1. TiGeSi2N4O2 (P1): DFT (PBEsol) avg. distance from Ti to its 4 NNs 1.878 angstrom
2. HfZr2TiO8 (Amm2): DFT (PBEsol) avg. distance from Ti to its 4 NNs 1.960 angstrom
3. O4SiTi (C2, #5): DFT (PBE) avg. distance from Ti to its 4 NNs 1.813 angstrom
4. TiSiN2O (P21): DFT (PBE) avg. distance from Ti to its 4 NNs 1.897 angstrom